- OH* on Al/Co-terminated CoAl(110), surface cell area 0.91 nm²: rev-vdW-DF2 (remark: not checked against measurements; the surface itself rearranges) average formation energy per adsorbate at a coverage of 17.6 nm⁻², relative to gas-phase H2O and H2 -0.71 eV
- amorphous oxide with a metal composition of In:Ga:Zn = 1:2:1, Zn atom (bonded to 5 O; to 4 O without the defect; 3.38 Å from the defect) at interstitial H (charge -1; as H on metal; nearest metals Ga at 1.7 Å, In at 2.1 Å, In at 2.4 Å, Zn at 2.8 Å and In at 3.0 Å): DFT (r2SCAN) (remark: not checked against measurements; a learned potential made the glass; usually not the lowest form at this charge; includes a lasting rearrangement of the glass; without the cell's charged background, about 0.2 eV higher per unit of positive charge; with the core hole its sign may differ) Zn 1s XPS binding energy shift (initial-state approximation) referenced to the mean of all Zn sites in the defect-free film -0.31 eV, Zn 1s binding energy shift without final-state effects, relative to the same atom in the absence of the defect -0.23 eV
- CCN(a) → CN(a) + C(a), Al3Sc(111), Al/Sc termination: harmonic transition-state theory on rev-vdW-DF2 (remark: this method missed its lab check on barriers) log10(kf/s⁻¹) at 200 °C -2.7, log10(kf/s⁻¹) at 300 °C 0.1, log10(kf/s⁻¹) at 400 °C 2.0
- diamond cubic Si, V(Si)–F(i) complex, total spin moment of 0 μB in the +1 charge state and 1 μB in the 0 charge state: DD-r2SCAN (remark: such values missed their lab check) vertical emission energy for radiative electron capture at charge state +1 0.81 eV, vertical photoionisation energy for electron release from charge state 0 1.00 eV, vertical emission energy for radiative hole capture at charge state 0 0.15 eV, vertical photoionization energy for hole emission from charge state +1 0.34 eV
- step AlI* + H* ⟶ HI* + Al* on the mixed Al/Ni-terminated NiAl(110) slab: optB88-vdW//rev-vdW-DF2 (remark: this method puts whole depositions too far uphill) ΔEr (each adsorbed species calculated separately) 2.01 eV
- AlN in the wurtzite structure with 4.17% C and 4.17% O anion substitution, σ = 0, Al48C2N44O2 supercell: DFT-PBEsol open-circuit longitudinal sound velocity along the c axis 10.64 km s⁻¹
- isolated neutral Ca–Br atom pair, lowest state identified, spin-unrestricted SCF: scalar-relativistic r2SCAN difference between the numbers of majority- and minority-spin electrons at 2 Å 1, difference between the numbers of majority- and minority-spin electrons at 2.2 Å 1
- hydroxylated monoclinic HfO2(-111), with 2.3 terminal OH and 2.3 bridging OH per nm², surface Hf atom (bonded to 6 O, and to O of the adsorbate; 1.8 Å below the adsorbate-free surface's top heavy atom) beside the adsorbed product of the step O-H* + O-Hf(OMe)3* → (O)2Hf(OMe)2* + MeOH (earlier: Hf(OMe)4 monomer binds at O-H and loses OMe as MeOH), coverage 0.76 per nm²: HSE06 ΔSCF on r2SCAN+rVV10 geometries (remark: its lab check passed, but had no case like this; its calibration, in a metal, may not carry over; the product may have lower forms; less sure for a transition metal in a compound) hafnium 4f7/2 ionisation energy referred to the adsorbate-free surface's vacuum level after calibration against a single measured line 21.41 eV
- ligand redistribution RuCl2(CO)3(g) + AlH3(g) → RuHCl(CO)3(g) + AlH2Cl(g): PW6B95-D3(BJ)//ωB97X-D3(BJ) (remark: not checked against measurements) enthalpy of the singlet transition state for step 2 of 2 relative to the separated reactants at 298 K -238.5 kJ/mol
- gaseous RuMe, name: methylruthenium: ωB97M-V//ωB97X-D3(BJ) (remark: spin-contaminated) weight of Ru-centered 5s orbitals in the relaxed anion's excess-electron orbital 80 %, weight of Ru-centered 4d orbitals in the relaxed anion's excess-electron orbital 14 %, contribution from outside the free atoms' occupied shells to the extra electron's orbital in the optimised anion 5 %, excess-electron orbital RMS radius (optimised anion) 2.5 angstrom
- SiH3CH3 adsorbed on Si-terminated PtSi(011) (axes b < a < c): detailed balance with unit sticking on optB88-vdW//rev-vdW-DF2 (remark: the same calculation in rev-vdW-DF2 missed its lab check on binding energies) log₁₀ of the desorption rate coefficient in s⁻¹ at 200 °C 11.1, log₁₀ of the desorption rate coefficient in s⁻¹ at 300 °C 11.7, log₁₀ of the desorption rate coefficient in s⁻¹ at 400 °C 12.0
- non-crystalline InGaZnO4 formed by cooling at 270 kelvin per picosecond, Ga atom (bonded to 4 O; 3.88 Å from the defect) at an O vacancy (charge +2; the missing O was bonded to 1 In and 2 Zn; nearest metals Zn at 1.9 Å, Zn at 2.3 Å, In at 2.4 Å, Zn at 3.3 Å and In at 3.3 Å): DFT (r2SCAN) (remark: such values missed their lab check; a learned potential made the glass) quadrupole interaction constant C_Q of the ⁷¹Ga nucleus 19.9 MHz, asymmetry parameter η of the electric field gradient tensor 0.45
- reaction SiH* → H* + Si* on Si/Ti-terminated C54-TiSi2(131) (axes a < b < c): rev-vdW-DF2 (remark: this method missed its lab check) activation energy (Ea) relative to the adsorbed reactant state 0.19 eV
- RhSi [P2_13, No. 198], suspended (111)-oriented film, 0.81 nm in thickness,, asymmetric slab of 12 atomic layers, Rh-terminated top surface cut 0.81 Å above the next Si layer: RPBE on rescaled r2SCAN geometries electronic density of states at the Fermi energy, N(EF) 0.720 states/(eV atom)
- gaseous AsCl2(NHtBu)⁺, doublet, cation of: (tert-butylamino)dichloroarsine: ωB97X-D3(BJ) (remark: the ion is at best metastable) stockholder (Hirshfeld) charge on As 0.48 e, lowest net atomic charge on Cl from Hirshfeld population analysis -0.03 e, most positive Cl net atomic charge by Hirshfeld partitioning -0.02 e, Hirshfeld charge on the tert-butylamido ligand 0.57 e, spin population (Hirshfeld) of the arsenic atom 0.03, minimum Hirshfeld atomic spin population ρs(Cl) 0.00
- single Mo adatom on Ta(110) with Ni in a quarter of its top layer: r2SCAN+rVV10 (remark: not checked against measurements; the slab's magnetism may be an artefact; the added element's arrangement is assumed) Ea for hopping along the fast-diffusion direction 1.636 eV, exchange diffusion barrier with a surface atom 0.246 eV
- a shorted capacitor of wurtzite AlN (0001) between Cu(110) electrodes, 8 cation planes thick, fcc Cu strained to fit the film, abrupt single-domain model: r2SCAN+rVV10 (remark: not checked against measurements) Pz(film center)/Pz(bulk) 98 %
- loss of one Cl atom from adsorbed BHCl2 to the W(110) surface, leaving BHCl* and Cl*: harmonic transition-state theory on RPBE//rev-vdW-DF2 log10(kf/s⁻¹) at 200 °C 12.1, log10(kf/s⁻¹) at 300 °C 12.3, log10(kf/s⁻¹) at 400 °C 12.4, log10 of the backward rate constant in site⁻¹ s⁻¹ at 300 °C and unit coverages 3.5, log10 of the reaction probability per gas-surface collision at 300 °C 0.0
- Si2N2O on (001) silicon, Si dangling bond (backed by three Si, a centre of the Pb family) near the interface, 0.8 Å into the Si from interface 1, total charge 0, reaction: Si-H → H in one of that atom's back bonds: RPBE + transition-state theory with a kT/h prefactor (remark: one path at one site in one model; the same calculation in HSE06 missed its lab check) log10 of the ZPE-corrected forward rate constant in s⁻¹ at 125 °C -7.0, log10 of the ZPE-corrected forward rate constant in s⁻¹ at 400 °C 1.4
- a rearranged form of fluorinated wurtzite ZnO(10-10), with F, after adsorbing 0.7 HF per nm², 1.34 nm² cell: r2SCAN+rVV10 (remark: a rebuilt layer, which a real surface needn't reach) mean Bader charge before modification of surface Zn bonded to 1 F of the added atoms 1.36 e, final-state mean Bader charge of surface zinc bonded to 1 added F 1.40 e, average intact back-bond distance to F and O prior to modification, for surface Zn subsequently coordinated by 1 added F 1.957 angstrom, average bond length d_avg of unbroken back bonds to F and O (modified surface, surface Zn bonded to 1 added F) 2.029 angstrom
- Ge-doped m-Hf0.25Zr0.75O2 (P21/c), 3.12 cat% Ge, unstressed, disorder represented by a single Zr24Hf7GeO64 quasirandom cell: hybrid DFT (HSE06) (remark: not checked against measurements) computed VBM–CBM gap (counting any defect levels) 5.3 eV
- bare α-Al2O3 (0001) substrate, O atom (in C2H7OSi; bonded to H and Si, and to Al of the surface) of reacted SiMe3(OH) (split into C2H7OSi (on Al and O) and CH3 (on Al)), adsorbed at an areal density of 0.73/nm²: PBEsol ΔSCF on r2SCAN+rVV10 geometries (remark: not checked against measurements; other products may be lower) core-level O 1s binding-energy shift (relative to O bonded to H and Si in gaseous SiMe3(OH)) 1.02 eV
- Br⁻ + VOBr2⁺ ion-pair channel of gas-phase VOBr3 under electron impact: B2GP-PLYP-D3(BJ)//ωB97X-D3(BJ) (remark: not checked against measurements) thermochemical threshold Eth(0 K) 8.94 eV
- rearranged fluorinated (110)-oriented rutile TiO2 surface with terminal and bridging F species, after adsorption of 7.0 × 10¹⁴ HF molecules/cm², 1.15 nm² surface cell: HSE06//r2SCAN+rVV10 (remark: a rebuilt layer, which a real surface needn't reach; sensitive to the slab's thickness) HOMO level of the slab's upper half relative to vacuum -9.66 eV, vacuum-referenced CBM projected on the upper half of the slab -5.26 eV
- gas-phase ligand exchange Rh(cod)Cp + AlCl3 → Rh(cod)Cl + AlCpCl2, cod: 1,5-cyclooctadiene: r2SCAN-D4//ωB97X-D3(BJ) (remark: not checked against measurements) enthalpy of the singlet transition state for step 1 of 2 relative to the separated reactants at 298 K -27.0 kJ/mol
- Cu on the Si site at the (112)[1-10] symmetric tilt grain boundary in C11b MoSi2, replacing Si at the most open boundary site, coverage of one solute atom per 0.82 nm²: DFT (r2SCAN) (remark: not checked against measurements) segregation energy relative to a substitutional site in bulk MoSi2 (negative = favorable segregation) -0.34 eV
- Pt2CdZn [P4/mmm]: RPBE (remark: not checked against measurements) electron-phonon coupling constant λ 0.161, a-axis transport EPC constant 0.169, c-axis transport electron–phonon coupling constant 0.163, logarithmic mean phonon energy, ω_log 10.0 meV
- CuCl2 (001), ligand transfer Cl* + H(Me2amd) → Me2amd* + HCl (Me2amd = N,N'-dimethylacetamidinate), which hands Me2amd to a top Cu atom (originally bonded to 4 Cl), 1.67 nm² surface cell: r2SCAN+rVV10 (remark: not checked against measurements; a lower magnetic state may exist) energy of the separated products relative to the separated reactants, in the most stable surface configuration found 1.28 eV
- gas-phase reaction TaCl4I → TaCl4 + I: a collision-limit estimate on CCSD(T)//PBE0-D3(BJ) (remark: not checked against measurements) log10 of the upper-bound first-order rate constant (s⁻¹) in the high-pressure limit at 200 °C -6.1, log10 of the upper-bound first-order rate constant (s⁻¹) in the high-pressure limit at 300 °C -2.1, log10 of the upper-bound first-order rate constant (s⁻¹) in the high-pressure limit at 400 °C 0.7
- [TiF6]³⁻ in aqueous solution, six-coordinate octahedral, total spin 1/2: B3LYP-D4/C-PCM with 12 explicit outer waters average Ti–F bond length 1.999 angstrom, number of H-bonds donated by the solute to the outer waters 0.00, no. of H-bonds accepted from outer H₂O 10
- Os3Sn7 [Im-3m, No. 229], crystal structure from r2SCAN: HSE06 + Boltzmann transport with a constant relaxation time (remark: the same calculation in r2SCAN missed its lab check on Hall coefficients for a constant mean free path) low-field Hall coefficient R0 at T = 295 K 8.02 ×10⁻¹⁰ m³/C
- gas-phase dissociative electron attachment e⁻ + SnCl2(PMe3) → SnCl(PMe3) + Cl⁻: B2GP-PLYP-D3(BJ)//ωB97X-D3(BJ) (remark: not checked against measurements) thermochemical threshold Eth(0 K) 0.49 eV